* K<sub>3</sub>SO<sub>2</sub> (P3): DFT-PBE hole eff. mass (directional harmonic avg.) 3.045 m0, max. Γ phonon freq. (computed cell) 749.3 cm-1
* MoSSe (Imm2): optB88-vdW hole eff. mass (directional harmonic avg.) 0.824 m0
* LuInGaAlO<sub>6</sub> (Cm): PBE+D3 hole eff. mass (directional harmonic avg.) 2.259 m0
* CaSnGeO<sub>5</sub> (C2/c): DFT-PBEsol (remark: doubtful) hole eff. mass (directional harmonic avg.) 2.475 m0
* Mg3ZnCd4S8 (Pm): DFT (LDA) hole eff. mass (directional harmonic avg.) 0.462 m0, formation energy referenced to the Pm phases of Mg<sub>3</sub>Zn<sub>5</sub>S<sub>8</sub> and Mg<sub>3</sub>Cd<sub>5</sub>S<sub>8</sub> 6.254 meV per atom
* Hf<sub>2</sub>SiGeO<sub>8</sub> (Cm): DFT-r2SCAN (remark: doubtful) hole eff. mass (directional harmonic avg.) 2.646 m0
* YScInN<sub>3</sub> (Imm2): DFT-PBEsol (remark: doubtful) hole eff. mass (directional harmonic avg.) 0.617 m0
* K<sub>2</sub>H<sub>4</sub>PN (Pm): DFT-r2SCAN (remark: doubtful) hole eff. mass (directional harmonic avg.) 7.319 m0
* Sn3Se2S4 (P-1), sheet, 1 layer: r2SCAN+D3(BJ)-ATM hole eff. mass (directional harmonic avg.) 0.456 m0
* Ba<sub>2</sub>TiSnO<sub>6</sub> (Fm-3m): PBE+U (remark: doubtful) hole eff. mass (directional harmonic avg.) 1.092 m0
* Hg<sub>4</sub>TiGeSe<sub>8</sub> (C2): DFT-r2SCAN hole eff. mass (directional harmonic avg.) 1.006 m0, formation energy referenced to the I-4 phases of Hg<sub>2</sub>GeSe<sub>4</sub> and Hg<sub>2</sub>TiSe<sub>4</sub> 0.121 meV per atom
* ZrSSe (P3m1), nanosheet, number of layers: 5: rev-vdW-DF2 hole eff. mass (directional harmonic avg.) 0.215 m0
* NaLiTaNbO<sub>6</sub> (R3): DFT-PBE hole eff. mass (directional harmonic avg.) 2.774 m0
* Sc3AlIn2N6 (Cm): DFT-PBEsol (remark: doubtful) hole eff. mass (directional harmonic avg.) 0.483 m0
* beta-gallium selenide, nanosheet, number of layers: 2: r2SCAN+D3(BJ) hole eff. mass (directional harmonic avg.) 2.673 m0
* Zn2GeSiN4 (Pc): DFT-PBE hole eff. mass (directional harmonic avg.) 0.698 m0